Calculated properties

At the PBEsol level, Zr4Pd2Bi3Sb3 (Fmm2) (remark: doubtful) shows a formation energy referenced to the P-4m2 phases of Zr2PdSb3 and Zr2PdBi3 of 28.30 meV/atom. According to HSE06, Zr4Pd2BiSb5 (I-42m, No. 121) (remark: doubtful: it includes the strain energy of another functional's geometry) has a formation energy referenced to the P-4m2 phases of Zr2PdSb3 and Zr2PdBi3 of 15.46 meV/atom.